A C atom (bonded to 2 C and O, and to O of the surface) of intact adsorbed acetylacetone (enol) on pristine surface of amorphous Al₂O₃ (surface coverage 0.90 nm⁻²) was studied in PBEsol ΔSCF on r2SCAN+rVV10 geometries (remark: one small patch, and a learned potential made the glass; at best metastable, as a reacted form is lower), where its BE(C 1s) relative to E_vac of the surface prior to adsorption (single-line experimental calibration) equals 294.14 eV.
A C atom (bonded to 3 H and Si; one of 2 alike) of intact adsorbed SiMe2(NMe2)2 on HfO₂ (amorphous, 6.7 surface F per nm²) (surface coverage 0.84 nm⁻²) was studied in HSE06 ΔSCF on r2SCAN+rVV10 geometries (remark: its lab check passed, but had no case like this; one small patch, and a learned potential made the glass; the surface is metastable, as it has a lower form), where its BE(C 1s) relative to E_vac of the surface prior to adsorption (single-line experimental calibration) equals 290.58 eV.
A C atom (bonded to 3 H and N; one of 6 alike) of intact adsorbed ZrCp(NMe2)3 on dehydrated amorphous SiO₂ with strained, exposed Si sites and 1.4 free OH/nm² (surface coverage 0.69 nm⁻²) was studied in HSE06 ΔSCF on r2SCAN+rVV10 geometries (remark: its lab check passed, but had no case like this; one small patch, and a learned potential made the glass; the surface is metastable, as it has a lower form; partly dissociated, with a bond stretched by over 18%; at best metastable, as a reacted form is lower), where its BE(C 1s) relative to E_vac of the surface prior to adsorption (single-line experimental calibration) equals 291.74 eV.
A C atom (in C6H16N2Ti; bonded to 3 H and N; 2.3 Å above the adsorbate-free surface's top heavy atom) of the adsorbed product of the step O-H* + O-Ti(NEtMe)3* → (O)2Ti(NEtMe)2* + HNEtMe (earlier: Ti(NEtMe)4 binds at O-H and loses NEtMe as HNEtMe) on TiO₂(001) (anatase, hydroxylated, terminal OH at 4.7 nm⁻²) (surface coverage 0.78 nm⁻²) was studied in PBEsol ΔSCF on r2SCAN+rVV10 geometries (remark: its lab check passed, but had no case like this; the real surface's full reconstruction is left out; the product may have lower forms), where its BE(C 1s) relative to E_vac of the surface prior to adsorption (single-line experimental calibration) equals 290.99 eV.